{"formula": "monoclinic KScGa8 intermetallic", "sg": "C2/m", "xc": "optB88-vdW", "remark": "doubtful", "DOS near E_F (about ±0.2 eV) [states/eV per atom]": 0.297}
{"formula": "NiGaAs", "sg": "F-43m", "xc": "r2SCAN meta-GGA", "DOS near E_F (about ±0.2 eV) [states/eV per atom]": 0.308, "Fermi-surface average of v_F [10⁵ m/s]": 6.957}
{"formula": "Ti3VSi2Ge2", "sg": "Pmmm", "case": "-0.8% biaxial strain in the (001) plane", "xc": "DFT (PBE)", "remark": "doubtful: the average over energy may be far from the value at the Fermi level itself, and can even change the other way", "DOS near E_F (about ±0.2 eV) [states/eV per atom]": 0.679}
{"formula": "tetragonal Si5C", "sg": "I-4m2", "case": "-1% uniaxial strain parallel to [001]", "xc": "r2SCAN meta-GGA", "DOS near E_F (about ±0.2 eV) [states/eV per atom]": 0.031}
{"formula": "monoclinic ordered Hf0.6Zr0.4C", "sg": "C2/m", "case": "+1.6% [001] uniaxial strain, lateral dimensions fixed", "xc": "DFT (PBE)", "DOS near E_F (about ±0.2 eV) [states/eV per atom]": 0.146, "energy difference ΔE with respect to the unstrained lattice [meV/atom]": 4.422, "stress along the uniaxial loading direction (positive for tension) [GPa]": 7.026}
{"formula": "orthorhombic ordered Ta0.5Nb0.5HfGe2", "sg": "Pmmm", "xc": "DFT (PBE)", "DOS near E_F (about ±0.2 eV) [states/eV per atom]": 0.452}
{"formula": "tetragonal RbWAs2F", "sg": "P4/mmm", "xc": "r2SCAN meta-GGA", "DOS near E_F (about ±0.2 eV) [states/eV per atom]": 0.554}
{"formula": "trigonal GaB2N2As", "sg": "P3m1", "case": "at a pressure of 7.5 GPa", "xc": "DFT-LDA", "DOS near E_F (about ±0.2 eV) [states/eV per atom]": 0.045}
{"formula": "hexagonal Na2ZrWS4 (sodium zirconium tungsten sulfide)", "sg": "P-6m2", "case": "biaxially strained by +1% in the (11-20) plane", "xc": "DFT (PBE)", "DOS near E_F (about ±0.2 eV) [states/eV per atom]": 0.718, "energy difference ΔE with respect to the unstrained lattice [meV/atom]": 0.595, "mean in-plane normal stress in the tension-positive convention [GPa]": 0.793}
{"formula": "orthorhombic NbNF", "sg": "Pmn21", "xc": "r2SCAN meta-GGA", "DOS near E_F (about ±0.2 eV) [states/eV per atom]": 0.301}
{"formula": "orthorhombic PbSnAsF", "sg": "Amm2", "xc": "SCAN", "DOS near E_F (about ±0.2 eV) [states/eV per atom]": 0.319, "Fermi-surface average of v_F [10⁵ m/s]": 5.381}
{"formula": "orthorhombic ordered Ta0.25Nb0.75C", "sg": "Cmmm", "case": "lattice fixed to that of TaNb3N4", "xc": "LDA (VWN)", "DOS near E_F (about ±0.2 eV) [states/eV per atom]": 0.333}
{"formula": "trigonal PdAuSn2 intermetallic", "sg": "P-3m1", "case": "+2% [0001] uniaxial strain, lateral dimensions fixed", "xc": "DFT-LDA", "DOS near E_F (about ±0.2 eV) [states/eV per atom]": 0.344, "Fermi-surface average of v_F [10⁵ m/s]": 9.603}
{"formula": "Al4NbRu5", "sg": "P4/m", "case": "+1.5% shear strain between [110] and [001]", "xc": "DFT (PBEsol)", "DOS near E_F (about ±0.2 eV) [states/eV per atom]": 0.569, "energy difference ΔE with respect to the unstrained lattice [meV/atom]": 1.194, "σ_shear [GPa]": 1.861}
{"formula": "tetragonal NdPd2Si2 (neodymium palladium silicide)", "sg": "I4/mmm", "case": "biaxially strained by +1.6% in the (001) plane", "xc": "r2SCAN meta-GGA", "DOS near E_F (about ±0.2 eV) [states/eV per atom]": 0.622, "spin polarization near E_F [%]": 12.72, "largest on-site spin moment [μ_B]": 2.796}
{"formula": "rhombohedral MoReS4 (molybdenum rhenium sulfide)", "sg": "R3m", "xc": "rev-vdW-DF2", "remark": "doubtful: the average over energy may be far from the value at the Fermi level itself, and can even change the other way", "DOS near E_F (about ±0.2 eV) [states/eV per atom]": 0.677}